First-principles data

HfZr<sub>2</sub>SiO<sub>8</sub> (space group P2/m) by SevenNet-l3i5 (machine-learned potential) → ΔE<sub>f</sub> -3.08 eV/atom
Na<sub>2</sub>FeVO<sub>4</sub> (space group C2/m) by DFT (PBE) → ΔE<sub>f</sub> -1.75 eV/atom
ordered SbP<sub>1.5</sub>As<sub>0.5</sub>Al (space group Amm2) by PET-OMat-S (machine-learned potential) → ΔE<sub>f</sub> 0.00 eV/atom
TiTaSi<sub>2</sub> (space group P4/mmm) by DFT (PBEsol) → ΔE<sub>f</sub> -0.30 eV/atom